{"formula": "HF adsorbate on a clean InP(110) substrate", "case": "molecular adsorbate, areal density 0.68 nm⁻²", "xc": "RPA@PBEsol//r2SCAN+rVV10", "remark": "not checked against measurements", "adsorption energy (negative if bound) [eV]": -0.43}
{"formula": "gaseous tBuCOOH", "case": "name: pivalic acid", "xc": "ωB97M-V//ωB97X-D3(BJ)", "O(2p) character of the hole left by vertical ionisation [%]": 76, "C(2p) character of the hole left by vertical ionisation [%]": 16, "H(1s) character of the hole left by vertical ionisation [%]": 4, "root-mean-square radius of the orbital emptied on vertical ionisation [Å]": 1.6}